With DFT-r2SCAN, we obtain for Mg3Zr12N16 (#166) a crystallographic density Dx of 5.98 g/cm3, a formation energy with respect to competing phases of 230 meV atom⁻¹, a cohesive energy of the solid of 6.42 eV atom⁻¹ and a D(EF) of 0.26 per eV per atom.